DFT results

According to LAK, the (0001) surface of trigonal Te (P3121) (11.9 Å film) has an ionization potential of 5.13 eV. Measurements on Te (P3121) find an ionisation energy of 4.9 eV (photoemission threshold).
According to PBEsol, a GaAl2P3(100) slab (I-4m2, No. 119) (5.8 Å thin film) has an ionization potential of 5.59 eV.
At the WC level, a (110) film of BaTe (about 10 Å thick, with Cd for the outermost Ba) shows an ionization potential of 5.69 eV.
At the r2SCAN level, an isolated sheet of MoSeTe (remark: doubtful) shows an ionization potential of 5.14 eV.
At the PBE level, a CuGaAsCl(010) slab (Cc, No. 9) (7.9 Å thin film) shows an ionization potential of 4.90 eV.
At the PBE level, a β-Ag2Te(010) slab (P21/c, No. 14) (6.8 Å thin film) shows an ionization potential of 4.82 eV.
At the LDA level, an Al3P2As(11-20) slab (P3m1, No. 156) (3.9 Å thin film) shows an ionization potential of 6.06 eV.
According to r2SCAN, an isolated sheet of SnO (remark: doubtful: it relaxed to a cell whose proportions differ from the given one's by over 8%) has an ionization potential of 5.67 eV.
According to PBE, a CuPt-type In0.5Ga0.5As(11-20) slab (8.3 Å thin film) has an ionization potential of 4.89 eV.
According to PBEsol, a (110) slab of sinoite (Si2N2O) (4.7 Å thin film) has an ionization potential of 6.83 eV.
According to HSE06@PBE, a hexagonal GaN(10-10) slab (5.5 Å thin film) has an ionization potential of 6.59 eV. Experiment gives GaN (P63mc) an ionisation energy of 7.5 eV (p-type; sum of electron affinity and band gap).
According to SCAN, an isolated sheet of Bi2Te2Se (R-3m, No. 166) (3L) has an ionization potential of 5.08 eV.
According to PBE, the (10-10) surface of layered hexagonal AlN (P63/mmc) (5.7 Å film) has an ionization potential of 5.04 eV. Measurements on AlN (P63mc) find an ionisation energy of 9.5 eV (air-exposed epitaxial film, unchanged after sputter and anneal, synchrotron ARUPS).
At the PBEsol level, an InAlO3(010) slab (Cc, No. 9) (12.3 Å thin film) shows an ionization potential of 6.54 eV.
At the PBE level, a neutral selenium vacancy (next to 2 Bi and 1 Sc) in a sheet of ScBiSSeTe (20-atom supercell) (remark: doubtful) shows an ionization potential of 4.97 eV.
At the PBE level, an ordered Sn0.5Si2.5C(010) slab (Cm, No. 8) (3.6 Å thin film) shows an ionization potential of 5.02 eV.